DFT results

## ZnSrO2 in No. 166, (11-20) face, slab thickness = 7.6 Å
DFT-HSE06 results
E_surf: 0.5 J m-2

## PtGeTe in No. 29, (010) face, slab thickness = 18.9 Å
DFT-PBEsol results
E_surf: 0.7 J m-2

## ZnCdS2 in No. 31, (100) face, slab thickness = 7.9 Å
vdW-DF-C09 results
remark: doubtful: it includes the strain energy of another functional's geometry
E_surf: 0.6 J m-2

## Sn5AuSb4 in No. 139, (100) face, slab thickness = 4.2 Å
PET-OMAD-S (machine-learned potential) results
E_surf: 0.3 J m-2

## Ru5Ir in P-62m, (10-10) surface, 16.2 Å film
SCAN+rVV10 results
remark: doubtful: it includes the strain energy of another functional's geometry
E_surf: 4.1 J m-2

## In5Ge in No. 65, (010) face, slab thickness = 8.2 Å
HSE03 results
remark: doubtful: it includes the strain energy of another functional's geometry
E_surf: 0.3 J m-2

## ZnCuScMg in No. 216, (110) face, slab thickness = 9.0 Å
DFT-HSE06 results
remark: doubtful: it includes the strain energy of another functional's geometry
E_surf: 1.2 J m-2

## full-Heusler Pd2MgSb, (110) face, slab thickness = 11.4 Å
WC results
remark: doubtful: it includes the strain energy of another functional's geometry
E_surf: 0.9 J m-2